DFT results

amorphous InZnO_x (In/Zn = 2/1), O atom (bonded to 4 In at 2.19 to 2.27 Å), defect-free, quenched sample 8; r2SCAN meta-GGA (remark: such values missed their lab check; a learned potential made the glass); C_Q(¹⁷O): 2.71 MHz; EFG asymmetry parameter η: 0.39